First-principles data

geikielite (TiMgO3) (R-3, no. 148), point defect Cd_Mg, 1 in 8 / HSE06 / calculated largest energy gap near the Fermi level 5.078 eV / calculated energy of the lowest unoccupied state relative to the highest occupied state 5.078 eV; vs experiment: undoped TiMgO3 (geikielite, R-3): band gap = 3.7 eV
ZrS2Br2, point defect Cl_Br in a sheet, 6.25% Cl / HSE06 / thickness d from the bottommost to the topmost atom 3.950 Å / average bond length at the dopant site (2 nearest neighbors) 2.615 Å / change in the in-plane area per atom -0.435 %
W4Ta2CN5 (P3m1, no. 156), point defect V_C^0, 48-atom cell, from the pure elements / HSE06 (remark: doubtful: it includes the strain energy of another functional's geometry) / defect formation enthalpy ΔH_f 1.48 eV
TlSe-type TlS, point defect Cd_Tl (4-fold site), 1 in 16 / PET-OMat-S (machine-learned potential) / substitution energy E_sub -0.30 eV
ordered In0.5Ga0.5P0.75As0.25 (P3m1, no. 156), (11-20) surface plane, 10.1 Å film / PBEsol / calculated lowest direct band-gap energy E_dir 1.248 eV
AgAl (Fd-3m) / LDA / mean density of states in a window of roughly ±0.2 eV centred on E_F 0.290 states/eV per atom
Ni2ZrSi2 (I4/mmm, no. 139), point defect Ge_Ni, 1 in 10 / r2SCAN / mean density of states in a window of roughly ±0.4 eV centred on E_F 0.428 states/eV per atom
ordered Ga2.5Al0.5N2P (R3, no. 146), point defect B_Ga (next to 4 N), 1 in 10 / r2SCAN / substitution energy E_sub 3.02 eV
AlCu4Sc (F-43m, no. 216), point defect Sn_Al, 1 in 4 / HSE03 / mean density of states in a window of roughly ±0.4 eV centred on E_F 0.236 states/eV per atom
ordered CdI1.25Br0.75 (Pm, no. 6) / rVV10 (remark: doubtful: it relaxed to a cell whose proportions differ from the given one's by over 8%) / volume 34.0 A^3/atom
ScNa2SbTe4 (P2/m, no. 10), point defect Ti_Sb, 1 in 4 / HSE06 (remark: doubtful) / calculated largest energy gap near the Fermi level 1.605 eV / calculated energy of the lowest unoccupied state relative to the highest occupied state 1.605 eV
InCu2Ce (Fm-3m, no. 225), (110) surface plane, 4.7 Å film / r2SCAN (remark: doubtful) / electron work function 2.94 eV
In2RhY6 (P-62m, no. 189), point defect V_Y^0 (13-fold site), 27-atom cell, from the pure elements / r2SCAN / defect formation enthalpy ΔH_f 1.96 eV
Ga3Co6Fe (P2_1/m, no. 11) / PBEsol / mean density of states in a window of roughly ±0.4 eV centred on E_F 0.851 states/eV per atom / spin polarization P close to the Fermi level -41.56 % / polycrystalline shear modulus in the Voigt-Reuss-Hill approximation 76.76 GPa / aggregate Young's modulus Y (VRH) 204.4 GPa / max. atomic spin moment m_s 2.762 μ_B / Poisson's ratio (Voigt–Reuss–Hill average) 0.332
Ni5Ir4 (I4/mmm, no. 139), (110) surface plane, 22.0 Å film / r2SCAN / electron work function 5.24 eV
Al2Cu4Y (I4/mmm, no. 139), (101) surface plane, 7.9 Å film / PBEsol (remark: doubtful) / mean density of states in a window of roughly ±0.2 eV centred on E_F 0.362 states/eV per atom
PdBaP (I4_1md, no. 109), (100) surface plane, 6.6 Å film / r2SCAN / mean density of states in a window of roughly ±0.2 eV centred on E_F 0.827 states/eV per atom
MgGeSbAs (I2_12_12_1, no. 24) / PET-OMat-S+D3(BJ) (machine-learned potential) / K_0 48 GPa
MoV4 (R-3m, no. 166), (0001) surface plane, 13.0 Å film / r2SCAN / calculated band-gap energy 0.00 eV
LaIrCoP2 (I-4m2) / TM / mean density of states in a window of roughly ±0.4 eV centred on E_F 0.642 states/eV per atom
VW2MoSi8 (P4/mmm), neutral W-on-V antisite, 48-atom cell, from the pure elements / PBEsol / defect formation enthalpy ΔH_f 0.24 eV
ordered Hg0.5Zn0.5S (Cm, no. 8) / r2SCAN / E_form -0.60 eV/atom
Hf2AgCu (P4mm), (110) surface, 14.1 Å film / r2SCAN / electron work function 4.32 eV
ordered Hf0.75Ti0.25S0.75Se1.25 (Pm, no. 6), sheet, 2 layers / HSE06+D3(BJ) / electron effective mass 0.41 mₑ
RhCa2 (I4/mcm, no. 140) / SOGGA (remark: doubtful: it includes the strain energy of another functional's geometry) / E_form -0.22 eV/atom
Ba2Ag (P-3m1), (10-10) surface, 16.4 Å film / r2SCAN / mean NN distance 3.312 Å / film thickness (nucleus to nucleus) 14.87 Å / smallest interatomic separation 3.284 Å
Bi4Sr10O3 (I4/mmm, no. 139), point defect Bi_Sr^0 (site 2 of 4), 34-atom cell, from the pure elements / SevenNet-0 (machine-learned potential) / defect formation enthalpy ΔH_f 0.95 eV
W3O8 (P2/c, no. 13), point defect Ta_W (site 1 of 2), 8.33% Ta / HSE06 (remark: doubtful: the average over energy may be far from the value at the Fermi level itself, and can even change the other way) / mean density of states in a window of roughly ±0.4 eV centred on E_F 0.247 states/eV per atom
InGaAlSb3 (Cm), neutral Sb vacancy (next to 1 Al, 1 Ga and 2 In), 36-atom cell, from the pure elements / r²SCAN+rVV10 (remark: doubtful: it includes the strain energy of another functional's geometry) / defect formation enthalpy ΔH_f 2.80 eV
ZnNiCoTi (F-43m, no. 216) / r²SCAN+rVV10 / E_form -0.32 eV/atom
Cu4Pd (C2/m, no. 12), (010) surface plane, 3.7 Å film / PBEsol (remark: doubtful) / electron work function 4.91 eV
CdAg5Al10 (Imm2), middle pair / MACE-MPA-0 (machine-learned potential) (remark: doubtful: the cells may differ in a second way, such as a distortion that only some of them made, so their differences needn't come from the stated change) / pair interaction energy E_int (negative values indicate attraction) -0.014 eV